{"formula": "Lu3SeSF5", "sg": "P63mc", "xc": "G0W0 from r2SCAN (with r2SCAN's spin-orbit coupling added)", "theoretical spin-orbit-corrected G0W0 minimum direct gap [eV]": 3.96, "theoretical minimum direct gap minus fundamental gap from G0W0 with spin-orbit coupling [eV]": 0.00}
{"formula": "InI", "sg": "Cmcm", "xc": "G0W0 from r2SCAN (with r2SCAN's spin-orbit coupling added)", "theoretical spin-orbit-corrected G0W0 minimum direct gap [eV]": 2.00, "theoretical minimum direct gap minus fundamental gap from G0W0 with spin-orbit coupling [eV]": 0.13}
{"formula": "barium strontium iodide Ba₂SrI₆", "sg": "No. 189", "xc": "G0W0 from r2SCAN (with r2SCAN's spin-orbit coupling added)", "theoretical spin-orbit-corrected G0W0 minimum direct gap [eV]": 4.44, "theoretical minimum direct gap minus fundamental gap from G0W0 with spin-orbit coupling [eV]": 0.00}
{"formula": "Sr₄OI₆", "sg": "No. 186", "xc": "G0W0 from r2SCAN (with r2SCAN's spin-orbit coupling added)", "theoretical spin-orbit-corrected G0W0 minimum direct gap [eV]": 5.58, "theoretical minimum direct gap minus fundamental gap from G0W0 with spin-orbit coupling [eV]": 0.00}
{"formula": "cesium lithium mercury sulfide CsLi₃Hg₂S₄", "sg": "No. 119", "xc": "G0W0 from r2SCAN (with r2SCAN's spin-orbit coupling added)", "theoretical spin-orbit-corrected G0W0 minimum direct gap [eV]": 2.66, "theoretical minimum direct gap minus fundamental gap from G0W0 with spin-orbit coupling [eV]": 0.00}
{"formula": "bismuth thiobromide", "sg": "No. 62", "xc": "G0W0 from r2SCAN (with r2SCAN's spin-orbit coupling added)", "theoretical spin-orbit-corrected G0W0 minimum direct gap [eV]": 2.35, "theoretical minimum direct gap minus fundamental gap from G0W0 with spin-orbit coupling [eV]": 0.03}
{"formula": "Tl₂BrCl", "sg": "No. 38", "xc": "G0W0 from r2SCAN (with r2SCAN's spin-orbit coupling added)", "theoretical spin-orbit-corrected G0W0 minimum direct gap [eV]": 3.48, "theoretical minimum direct gap minus fundamental gap from G0W0 with spin-orbit coupling [eV]": 0.07}
{"formula": "NaTl2YCl6", "sg": "R-3", "xc": "G0W0 from r2SCAN (with r2SCAN's spin-orbit coupling added)", "theoretical spin-orbit-corrected G0W0 minimum direct gap [eV]": 6.43, "theoretical minimum direct gap minus fundamental gap from G0W0 with spin-orbit coupling [eV]": 0.00}
{"formula": "lead magnesium fluoride Pb₂MgF₆", "sg": "No. 139", "xc": "G0W0 from r2SCAN (with r2SCAN's spin-orbit coupling added)", "theoretical spin-orbit-corrected G0W0 minimum direct gap [eV]": 7.14, "theoretical minimum direct gap minus fundamental gap from G0W0 with spin-orbit coupling [eV]": 0.00}
{"formula": "cesium bismuth fluoride CsBi₂F₇", "sg": "No. 164", "xc": "G0W0 from r2SCAN (with r2SCAN's spin-orbit coupling added)", "theoretical spin-orbit-corrected G0W0 minimum direct gap [eV]": 6.71, "theoretical minimum direct gap minus fundamental gap from G0W0 with spin-orbit coupling [eV]": 0.13}
{"formula": "sodium thallium oxide NaTlO₂", "sg": "No. 166", "xc": "G0W0 from r2SCAN (with r2SCAN's spin-orbit coupling added)", "theoretical spin-orbit-corrected G0W0 minimum direct gap [eV]": 2.09, "theoretical minimum direct gap minus fundamental gap from G0W0 with spin-orbit coupling [eV]": 0.12}
{"formula": "RbLaS2", "sg": "R-3m", "xc": "G0W0 from r2SCAN (with r2SCAN's spin-orbit coupling added)", "theoretical spin-orbit-corrected G0W0 minimum direct gap [eV]": 4.31, "theoretical minimum direct gap minus fundamental gap from G0W0 with spin-orbit coupling [eV]": 0.26}